DFT results

1. α-BeO, As_O, neutral spin-1/2 defects at 1×10²⁰ cm⁻³, direction-averaged: r2SCAN + T-matrix and Boltzmann transport (remark: this method missed its lab check; leaves out scattering by the defect's spin or reorientation) phonon thermal conductivity at 200 K 135 W m⁻¹ K⁻¹, phonon thermal conductivity at 400 K 99.4 W m⁻¹ K⁻¹, phonon thermal conductivity at 600 K 76.5 W m⁻¹ K⁻¹
2. ZnInGaO4 [No. 160], Na_In, 1 × 10²⁰ neutral defects per cm³, ordered configuration, averaged over crystal directions: PBEsol (partly with r2SCAN force constants) + T-matrix and Boltzmann transport (remark: the same calculation in r2SCAN missed its lab check; the real, disordered material conducts heat much less well) phonon thermal conductivity at 200 K 22.4 W m⁻¹ K⁻¹, phonon thermal conductivity at 400 K 11.5 W m⁻¹ K⁻¹, phonon thermal conductivity at 600 K 7.98 W m⁻¹ K⁻¹
3. beta-SiC, Co_i, defects of charge -1 at 1 × 10²⁰ cm⁻³, no scattering by free electrons or holes: HSE06 (partly with r2SCAN force constants) + T-matrix and Boltzmann transport (remark: the same calculation in r2SCAN missed its lab check on dopants that give free carriers; the defect's scattering is probably a little low; may not be converged in the phonon mesh) phonon thermal conductivity at 200 K 334 W m⁻¹ K⁻¹, phonon thermal conductivity at 400 K 189 W m⁻¹ K⁻¹, phonon thermal conductivity at 600 K 135 W m⁻¹ K⁻¹
4. ZnTe, H_Te, charge state +1, off-site H (interstitial–vacancy-like), free-carrier scattering neglected, defect concentration 1×10²⁰ cm⁻³: HSE06 (partly with r2SCAN force constants) + T-matrix and Boltzmann transport (remark: the same calculation in r2SCAN missed its lab check on dopants that give free carriers; the defect's scattering is probably a little low) phonon thermal conductivity at 200 K 8.92 W m⁻¹ K⁻¹, phonon thermal conductivity at 400 K 5.79 W m⁻¹ K⁻¹, phonon thermal conductivity at 600 K 4.29 W m⁻¹ K⁻¹
5. AlN, Ir_Al, 1 × 10^20 defects per cm^3, each with charge -1 and 3 unpaired electrons, no scattering by free carriers, mean over crystal directions: r2SCAN + T-matrix and Boltzmann transport (remark: this method missed its lab check on dopants that give free carriers; the defect's scattering is probably a little low; leaves out scattering by the defect's spin or reorientation) phonon thermal conductivity at 200 K 134 W m⁻¹ K⁻¹, phonon thermal conductivity at 400 K 94.7 W m⁻¹ K⁻¹, phonon thermal conductivity at 600 K 71.5 W m⁻¹ K⁻¹
6. bixbyite In2O3, Co_In, S6-symmetry In site, charge +1, N↑ − N↓ = 1, free carriers not scattering phonons, 1e20 cm⁻³ defects: r2SCAN + T-matrix and Boltzmann transport (remark: this method missed its lab check on dopants that give free carriers; the defect's scattering is probably a little low; leaves out scattering by the defect's spin or reorientation; the change in the bonds probably reaches beyond the atoms calculated) phonon thermal conductivity at 200 K 21.0 W m⁻¹ K⁻¹, phonon thermal conductivity at 400 K 9.22 W m⁻¹ K⁻¹, phonon thermal conductivity at 600 K 6.16 W m⁻¹ K⁻¹
7. InN, C_In, off-centre C configuration, q = +1, n_def = 1 × 10^20 cm^-3, phonon–electron scattering omitted, directional avg.: r2SCAN + T-matrix and Boltzmann transport (remark: this method missed its lab check on dopants that give free carriers; the defect's scattering is probably a little low) phonon thermal conductivity at 200 K 32.2 W m⁻¹ K⁻¹, phonon thermal conductivity at 400 K 21.7 W m⁻¹ K⁻¹, phonon thermal conductivity at 600 K 17.1 W m⁻¹ K⁻¹
8. zinc-blende GeSi [F-43m], Rh on Si's site, ordered model, neutral, 1 unpaired electron, 1e20 defects/cm³: r2SCAN + T-matrix and Boltzmann transport (remark: this method missed its lab check; leaves out scattering by the defect's spin or reorientation; rough, as its electronic state depends on the k-points; the real, disordered material conducts heat much less well) phonon thermal conductivity at 200 K 35.3 W m⁻¹ K⁻¹, phonon thermal conductivity at 400 K 23.6 W m⁻¹ K⁻¹, phonon thermal conductivity at 600 K 18.9 W m⁻¹ K⁻¹
9. InP, Na_i, defects of charge +1 at 1 × 10²⁰ cm⁻³, no scattering by free electrons or holes: HSE06 (partly with r2SCAN force constants) + T-matrix and Boltzmann transport (remark: the same calculation in r2SCAN missed its lab check on dopants that give free carriers; the defect's scattering is probably a little low) phonon thermal conductivity at 200 K 54.6 W m⁻¹ K⁻¹, phonon thermal conductivity at 400 K 29.4 W m⁻¹ K⁻¹, phonon thermal conductivity at 600 K 19.7 W m⁻¹ K⁻¹
10. alpha-Ga2O3 [No. 167], P_O, q = +5, P relaxed into a vacancy–P_i-like complex, phonon–electron scattering omitted, n_def = 1 × 10^20 cm^-3, directional avg.: HSE06 (partly with r2SCAN force constants) + T-matrix and Boltzmann transport (remark: the same calculation in r2SCAN missed its lab check on dopants that give free carriers; the defect's scattering is probably a little low) phonon thermal conductivity at 200 K 12.7 W m⁻¹ K⁻¹, phonon thermal conductivity at 400 K 7.43 W m⁻¹ K⁻¹, phonon thermal conductivity at 600 K 5.46 W m⁻¹ K⁻¹